DFT results

r²SCAN+rVV10 with HSE06 band edges gives SrCN₂ (01-12)/GaAs (110) a valence band discontinuity ΔEv (positive if higher in SrCN₂) of -2.67 eV and a conduction band discontinuity ΔEc (positive if higher in SrCN₂) of 0.431 eV.
r²SCAN+rVV10 with HSE06 band edges predicts that hexagonal MoTe₂ (0001)/As₂Te₃ (001) has a valence band discontinuity ΔEv (positive if higher in MoTe₂) of -0.375 eV and a conduction band discontinuity ΔEc (positive if higher in MoTe₂) of 0.168 eV.
r²SCAN+rVV10 with HSE06 band edges predicts that CaZn₂P₂ (0001)/Si (111), lattice match 3 has a valence band discontinuity ΔEv (positive if higher in CaZn₂P₂) of -0.122 eV and a conduction band discontinuity ΔEc (positive if higher in CaZn₂P₂) of 0.259 eV.
r²SCAN+rVV10 with HSE06 band edges gives AgCu₂PS₄ (110)/Ca₄As₂O (001) a valence band discontinuity ΔEv (positive if higher in AgCu₂PS₄) of -1.11 eV and a conduction band discontinuity ΔEc (positive if higher in AgCu₂PS₄) of -0.479 eV.